Simulation summary

Task: estimate the r²SCAN result for NbRu3Ga4 (space group No. 229).
Answer: magnetic moment per atom 0.00 μB/atom

Q: What does r²SCAN give for Sr11P6O2 (space group No. 115)?
A: The magnetic moment per atom is 0.00 μB/atom.

Task: estimate the r²SCAN result for Ba4Ni2Ir3In (space group P2/m) (remark: the magnetic order is undecided).
Answer: magnetic moment per atom 0.01 μB/atom

Task: estimate the r²SCAN result for Ru2TlAs2 (space group No. 139).
Answer: magnetic moment per atom 0.00 μB/atom

Task: estimate the r²SCAN result for ScHf2NbCo8 (space group R3m).
Answer: magnetic moment per atom 0.71 μB/atom

Task: estimate the HSEsol result for NaLaCdTeO6 (space group No. 7).
Answer: magnetic moment per atom 0.00 μB/atom

Q: What does r²SCAN give for W3Ga (space group No. 129)?
A: The magnetic moment per atom is 0.00 μB/atom.

Q: What does r2SCAN+rVV10 give for AgTaF8 (space group No. 63)?
A: The magnetic moment per atom is 0.00 μB/atom.

Q: What does r2SCAN+U give for Nd3Cu2Hf(PO4)(SO4)3(TeO3)4 (space group No. 1) (remark: 4f moments left out)?
A: The magnetic moment per atom is 0.00 μB/atom.

Q: What does r²SCAN give for FePt2Cu (space group No. 123)?
A: The magnetic moment per atom is 0.00 μB/atom.

Task: estimate the r²SCAN result for NiRuGa2 (space group No. 123).
Answer: magnetic moment per atom 0.00 μB/atom

Q: What does r2SCAN+U+rVV10 give for CuNO3 (space group No. 9)?
A: The magnetic moment per atom is 0.00 μB/atom.

Q: What does r²SCAN give for Co4GeP3 (space group No. 6) (remark: the magnetic order is undecided)?
A: The magnetic moment per atom is 0.06 μB/atom.

Q: What does r²SCAN give for Ni (space group No. 213)?
A: The magnetic moment per atom is 0.71 μB/atom.
Experimentally, Ni (Fm-3m) has a saturation moment per atom of 0.606 μB (extrapolated to 0 K).

Q: What does r2SCAN+rVV10 give for TlCaAl3Si5O16 (space group P-1)?
A: The magnetic moment per atom is 0.00 μB/atom.

Task: estimate the r2SCAN+rVV10 result for Ti2MoTe2S4 (space group No. 194).
Answer: magnetic moment per atom 0.00 μB/atom

Task: estimate the r2SCAN+rVV10 result for CsRh48Te8 (space group No. 111).
Answer: magnetic moment per atom 0.00 μB/atom

Task: estimate the r²SCAN result for AgHgCdTe3 (space group No. 12).
Answer: magnetic moment per atom 0.00 μB/atom

Q: What does r²SCAN give for Mg2Ti2C (space group No. 164)?
A: The magnetic moment per atom is 0.00 μB/atom.

Task: estimate the r²SCAN result for half-Heusler TiCoAs (space group No. 216).
Answer: magnetic moment per atom 0.00 μB/atom

Q: What does r2SCAN+rVV10 give for NaMoAs (space group No. 11)?
A: The magnetic moment per atom is 0.00 μB/atom.

Task: estimate the r²SCAN result for Ir6BeGa4Al (space group No. 4).
Answer: magnetic moment per atom 0.00 μB/atom

Task: estimate the r2SCAN+D4 result for GeSeS (space group No. 7).
Answer: magnetic moment per atom 0.00 μB/atom

Q: What does r2SCAN+rVV10 give for DyAl3C3 (space group R3m) (remark: 4f moments left out)?
A: The magnetic moment per atom is 0.00 μB/atom.

Task: estimate the r²SCAN result for Mg2ZnBeTe4 (space group No. 121).
Answer: magnetic moment per atom 0.00 μB/atom

Task: estimate the HSE result for K4Mo2O7(O2) (space group No. 1).
Answer: magnetic moment per atom 0.00 μB/atom

Task: estimate the r²SCAN result for YRh5 (space group No. 191).
Answer: magnetic moment per atom 0.00 μB/atom

Q: What does r²SCAN give for LiOCN (space group No. 160)?
A: The magnetic moment per atom is 0.00 μB/atom.

Q: What does r²SCAN give for SiN (space group No. 164)?
A: The magnetic moment per atom is 0.00 μB/atom.

Task: estimate the r2SCAN+rVV10 result for GdO (space group P3m1) (remark: the magnetic order is undecided).
Answer: magnetic moment per atom 0.27 μB/atom

Task: estimate the r2SCAN+rVV10 result for CsKBa4O5 (space group No. 10).
Answer: magnetic moment per atom 0.00 μB/atom

Q: What does r2SCAN+rVV10 give for BeHfTe (space group P-3m1)?
A: The magnetic moment per atom is 0.00 μB/atom.